First-principles data

According to rev-vdW-DF2, substitutional Pt at the Ni site 4.0 Å below the Ni/Si-terminated NiSi(111) surface (indexed with b < a < c) (remark: this method missed its lab check on pure metals) has a substitution energy (Pt taken from solid Pt, Ni returned to ferromagnetic solid Ni) of -0.16 eV. At the r²SCAN level, interfacial Mn in the Ir(111)/Si<sub>3</sub>N<sub>4</sub>(0001) coincidence interface (beta polymorph of Si<sub>3</sub>N<sub>4</sub>) (solute replacing the most open Ir atom, one per 1.60 nm², 25:3 surface-cell coincidence, 30° rotation, strain on Si<sub>3</sub>N<sub>4</sub> 3.2% and 3.2%) (remark: not checked against measurements; an idealized interface, with no sites tried inside the Si3N4) shows a segregation energy from a substitutional site in bulk Ir (negative if bound) of -0.48 eV. At the rev-vdW-DF2//r2SCAN+rVV10 level, the reaction Hf(CH3)4* → Hf vacancy + Hf(CH3)4(g) at a top Hf atom (originally bonded to 6 F) on non-crystalline HfF<sub>4</sub> (A = 1.39 nm² per surface cell) (remark: not checked against measurements; one site of one small amorphous model) shows a desorption energy of the etch product of 1.30 eV. At the LAK + defect scattering theory level, a Ti atom occupying a W lattice site in WSi<sub>2</sub> (tungsten disilicide) (I4/mmm) (remark: not checked against measurements; only the initial slope, as a whole at.% may add far less; may not be converged with the cell's size) shows a residual resistivity in the dilute limit (averaged over directions) of 60.7 μΩ cm per at.%. According to ωB97M-V without VV10//ωB97X-D3(BJ), gaseous Ru(MeCp) (name: (methylcyclopentadienyl)ruthenium) has a dipole moment of 1.54 D. According to optB86b-vdW, an antiparallel bilayer of HfS2 on ZrS2 in AbC CbA stacking (bottom-up stacking notation, uppercase anions, strained into a commensurate 1×1 cell) (remark: not checked against measurements; sensitive to the choice of valence shells) has an energy relative to AbC AcB stacking of 61.40 meV per unit cell and an interlayer spacing between the facing atomic planes of 3.472 Å. At the B3LYP-D4/C-PCM with no outer waters level, aqueous [VO4]³⁻ (tetrahedral, singlet) shows a bond length from V to oxo of 1.719 Å. At the LAK on r2SCAN geometries level, an In atom (neighbours O at 2.08, 2.09, 2.14, 2.25, 2.30 and 2.47 Å; nearest metal Zn at 3.19 Å; 5.2 Å from the defect) at an O vacancy (charge +1; the missing O was bonded to 2 In, 1 Ga and 1 Zn; nearest metals Ga at 1.7 Å, In at 2.4 Å, Zn at 2.6 Å, In at 2.8 Å and Zn at 3.2 Å) in amorphous InGaZnO<sub>4</sub> (a-InGaZnO<sub>4</sub>) (remark: a learned potential made the glass; this form is never the stable one in HSE06) shows a net s spin on the atom (in its PAW sphere) of 0.002 electrons, a net p spin on the atom (in its PAW sphere) of 0.001 electrons and a net d spin on the atom (in its PAW sphere) of 0.000 electrons. At the scalar-relativistic r2SCAN level, the isolated neutral Sb–I diatomic system (lowest electronic state found, unrestricted calculation) shows a net number of unpaired spins (1.5 Å apart) of 2, a net number of unpaired spins (1.6 Å apart) of 2, a net number of unpaired spins (1.8 Å apart) of 2, a net number of unpaired spins (2 Å apart) of 2, a net number of unpaired spins (2.2 Å apart) of 2 and a net number of unpaired spins (2.4 Å apart) of 2. At the transition-state theory on PBEsol with r2SCAN+rVV10's prefactor level, the Mo monomer on Ta(110) with a quarter of the first-layer atoms replaced by Pb (remark: not checked against measurements; the adatom is metastable, as it's lower once it enters or rearranges the surface; the added element's arrangement is assumed; the prefactor is assumed, and may be tenfold off) shows a rate per path of exchange with a surface atom (25 °C) of 3.9 s⁻¹, a rate per path of exchange with a surface atom (100 °C) of 990 s⁻¹, a rate per path of exchange with a surface atom (250 °C) of 540000 s⁻¹ and a rate per path of exchange with a surface atom (400 °C) of 1.8e+07 s⁻¹. According to PBEsol, charge-compensated La/Sc co-doped polar orthorhombic Hf<sub>0.5</sub>Zr<sub>0.5</sub>O<sub>2</sub> (Pca2_1) with La on 3.12% and Sc on 3.12% of cation sites and vacancies on 1.56% of O sites (stress-free, one Hf<sub>15</sub>Zr<sub>15</sub>LaScO<sub>63</sub> SQS, monodomain, 1 = long axis, 3 = polarization direction with fluorite as the nonpolar reference) (remark: not checked against measurements) has a piezoelectric constant d33 of -2.4 pm/V, a piezoelectric constant d31 of -1.9 pm/V, a piezoelectric constant d32 of -3.1 pm/V, a piezoelectric constant d15 of -2.8 pm/V, a piezoelectric constant d24 of 8.0 pm/V and a piezoelectric constant d33,f of a clamped film (along c) of -3.98 pm/V. At the PBEsol + Landauer transport level, the Σ9 (114)[1-10] symmetric tilt grain boundary in CsCl-type RuAl (remark: the same calculation in r2SCAN missed its lab check on pure metals' clean boundaries) shows a specific resistance of 0.770 fΩ m², a mean electron reflection probability of 50.4 % and a Landauer conductance per area of 0.6539 ×10¹⁵ S/m².